Calculations on GdOF (space group Pnma) with DFT (r2SCAN) yield a volume of 13 Å³ per atom.